At the r2SCAN+D3(BJ) level, a Ga-for-Zn substitution in Ba3 P4 Zn2 (No. 12) (sublattice concentration 1/8) (remark: doubtful: it includes the strain energy of another functional's geometry) shows a substitution energy E_sub of 0.26 eV. At the BLYP level, a W-for-Ag substitution in chalcopyrite AgAlTe2 (sublattice concentration 1/8) (remark: doubtful: it includes the strain energy of another functional's geometry) shows a substitution energy E_sub of 4.87 eV. According to r2SCAN, a Sn-for-Ga substitution (next to 3 N) in Al1 As1 Ga1 N1 (No. 8) (sublattice concentration 1/9) has a substitution energy E_sub of 1.46 eV. At the SevenNet-0 (machine-learned potential) level, In substituting for Sn in Au2Zn3Sn2 (P63/mmc) (1 in 12) shows a substitution energy E_sub of -0.18 eV.